Calculated properties

[r2SCAN+rVV10] OH adsorbed on bare RuO2(110), coverage 0.85 per nm², intact (remark: the slab's magnetism is unchecked; the slab's magnetism is probably much exaggerated): shortest adsorbate–surface O–Ru distance = 1.89 Å, largest adsorption-induced change in O-H bond length = -0.003 Å